Simulation summary

Task: estimate the PBEsol+D3(BJ) result for fluorine (C2/m) (at p = 1.5 GPa).
Answer: calculated band-gap energy 1.8 eV

Q: What does GGA-PBEsol give for Mg3 Mo1 Rh6 W2 (Cmmm)?
A: The electronic density of states near the Fermi level (within about 0.4 eV) is 0.600 states/eV per atom, the VRH shear modulus G is 100.4 GPa, the Young's modulus (Voigt–Reuss–Hill average) is 253.5 GPa, the highest Γ-point phonon frequency of the simulation cell is 334.3 cm-1, the mixing energy relative to MgWRh2 and MgMoRh2 in the P4/mmm structure is -2.552 meV per atom and the Poisson's ratio (Voigt–Reuss–Hill average) is 0.262.

Q: What does r²SCAN give for Y2CuAl3 (P3m1) (remark: doubtful)?
A: The Drude plasma frequency for light polarized along c is 1.523 eV.

Task: estimate the GGA-PBEsol result for MgAgInSi (Cm).
Answer: ρ_calc 5.630 g/cc, average nearest-neighbor distance ⟨dNN⟩ 2.714 angstrom, length of lattice vector a 7.245 angstrom, b-axis length 4.746 angstrom, c lattice constant 5.223 angstrom and β angle of the conventional unit cell 115.4 °

Task: estimate the r2SCAN-L result for Ag1 Au1 F6 (P312).
Answer: calculated band-gap energy 0.5 eV

Task: estimate the r²SCAN result for Al2PSb (R3m) (+2.25% uniaxial strain along [0001]).
Answer: lowest optical-branch frequency at the BZ center (negative for an imaginary mode) 49.08 cm-1

Task: estimate the PET-OMat-S (machine-learned potential) result for WRuIr2 (Amm2) (remark: without LO-TO splitting).
Answer: maximum zone-center phonon frequency (no LO-TO splitting) 236 cm-1

Q: What does Stillinger-Weber (force field) give for Cd3 S2 Se2 Te1 Zn2 (Imm2)?
A: The incompressibility is 63 GPa.

Q: What does MGGAC give for YScAgIn (F-43m)?
A: The electronic density of states near the Fermi level (within about 0.2 eV) is 0.682 states/eV per atom and the Fermi velocity averaged over the Fermi surface is 2.819 10⁵ m/s.

Q: What does GGA-PBEsol give for CrFe2Rh (I4/mmm) (remark: doubtful)?
A: The incompressibility is 128 GPa.

Task: estimate the GGA-PBEsol result for FrRuCl6 (R-3) (remark: not the ground state).
Answer: calculated band-gap energy 0.3 eV

Task: estimate the HISS result for Nb2 Tl1 (I4/mmm) (remark: without LO-TO splitting).
Answer: maximum zone-center phonon frequency (no LO-TO splitting) 223 cm-1

Task: estimate the optPBE-vdW result for MgSbAs (Pna21).
Answer: polycrystalline longitudinal sound velocity 3.799 km/s, polycrystalline transverse sound velocity 1.939 km/s and Debye temperature from elastic constants 203.7 K

Q: What does HISS+SOC give for Al1 Ga7 (P-6m2)?
A: The electronic density of states near the Fermi level (within about 0.2 eV) is 0.362 states/eV per atom.

Task: estimate the GGA-PBEsol result for Cu2 Se2 Si1 Sr1 Te2 (C2) (remark: without LO-TO splitting).
Answer: maximum zone-center phonon frequency (no LO-TO splitting) 386 cm-1

Q: What does DD-RSH-CAM give for Ge2BiNbO6 (R3)?
A: The calculated band-gap energy is 3.1 eV.